First-principles data

Formula	Space group	Case	Theory	Electron affinity [eV]	experiment
HgTe(110) slab	F$\bar{4}$3m	11.5 Å thick layer	r²SCAN	4.44	HgTe (F-43m): electron affinity 5.5 eV